DFT results

## W3MoS2Se4Te2 (P3m1), As substituting for Se (site 3 of 4), 1 in 12
r²SCAN+D3(BJ) results
lattice parameter a: 3.323 angstrom
c-axis lattice parameter: 26.12 angstrom
mean distance between the dopant and its 3 nearest neighbours: 2.524 angstrom
volumetric strain based on volume per atom: -0.546 %

## CsRb4I5 (R-3m, rhombohedral)
r²SCAN results
lattice parameter a: 5.282 angstrom
c-axis lattice parameter: 64.86 angstrom

## Ir2NiCu2Al3 (Cmm2, orthorhombic), Ni-site Co, 1-in-4 replacement
r²SCAN results
lattice parameter a: 5.180 angstrom
lattice parameter b: 7.686 angstrom
c-axis lattice parameter: 5.217 angstrom
mean distance between the dopant and its 12 nearest neighbours: 2.657 angstrom
volumetric strain based on volume per atom: 0.326 %

## WRuCu2Al6 (C2)
r²SCAN results
lattice parameter a: 4.277 angstrom
lattice parameter b: 15.16 angstrom
c-axis lattice parameter: 4.314 angstrom